Simulation summary

formula; space group; system; theory; electron affinity [eV]; measured
GaAl3P2Sb2; Cm; (010) surface, 4.1 Å film; AM05; 3.49; -
AsPSr₂Zn; P2₁/m; (100) face, thickness t = 21.1 Å; r2SCAN; 2.28; -
GaIn₂P₂Sb; Cm; (010) face, thickness t = 6.3 Å; r2SCAN; 4.51; -
rock salt lead telluride; Fm3̄m; (110) face, thickness t = 6.8 Å; r2SCAN+rVV10; 4.48; PbTe (Fm-3m): electron affinity = 4.6 eV
AlGa₄PSb₄; Imm2; (100) face, thickness t = 4.2 Å; r2SCAN; 4.19; -
CdHg₂Se₃; Cc; (010) face, thickness t = 6.5 Å; HSE06; 4.18; -
PS₃Sn; -; sheet; PBEsol; 4.09; -
Ba2MgAs2; Cmc21; (100) surface, 6.8 Å film; SCAN+rVV10; 3.03; -